vacancy-ordered double perovskite Rb2SnBr6 (space group Fm-3m), (111) surface, 6.1 Å film / PW91 / electron affinity χ: 4.6 eV
CdI2-type iridium ditelluride, two-dimensional (2D) nanosheet, 3-layer / PBE+D3(BJ) / cleavage energy Ecl: 1.1 J m-2
TiSn2Se6 (space group R-3) / PBE / calculated electronic band gap: 0.0 eV
HfWN2 (space group P-6m2), (11-20) surface, thickness t = 4.4 Å / vdW-DF-cx / density of electronic states g(E) within roughly 0.2 eV on either side of the Fermi level: 0.755 states/eV per atom